Calculated properties

| Crystal | Space group | Case | Functional | Remark | Result |
|---|---|---|---|---|---|
| thermal ALD of Cu on Cu(111) from Cu(acac)2, then Al(CH3)3 | - | doses: 10 Pa for 2 s then 100 Pa for 10 s, with 5 s purges, acac: acetylacetonate | a mean-field microkinetic model on r2SCAN+rVV10//rev-vdW-DF2 (worse than guessing on published processes) | this model missed its lab check; the precursor already loosens a ligand as it lands; the model has no sink for the precursor's carbon, so any that stays limits growth; no growth of Cu; that may be false, as this functional puts deposition too far uphill | net growth per cycle (GPC) of Cu at 100 °C 0.10 atoms/nm² |
| a-GaZnO (Ga:Zn = 5:1) | - | O atom (bonded to 3 Ga at 1.87 to 1.89 Å), defect-free, quenched sample 7 | LAK on r2SCAN geometries | such values missed their lab check; a learned potential made the glass | ¹⁷O C_Q 5.49 MHz |
| monoclinic zirconia | No. 14 | pair made of a La-on-Zr substitution and a Ti-on-Zr substitution, charge 0, spin 1/2, about C1 symmetry, nucleus: Zr with 7 O at 2.01 to 2.35 Å, 2.16 Å from the atom with the most spin | r2SCAN on HSE06 geometries | a lower, rearranged state exists | quadrupole interaction constant eQV_zz/h for zirconium-91 -24.8 MHz; Voronoi spin population of the atom -0.005 electrons |
| the aqueous reaction H2O + Sc(OH)2(NHScF2(H2O))(H2O) → Sc(OH)2(NH2)(H2O) + ScF2(OH)(H2O) | - | undissociated molecules at 1 mol/L in pure water, no explicit solvent | ωB97M-V/SMD//B3LYP-D4 | checked against only a few measurements | Gibbs free energy change for the reaction at 25 °C -51.0 kJ/mol; reaction energy (electronic, no ZPE or thermal corrections) -22.0 kJ/mol |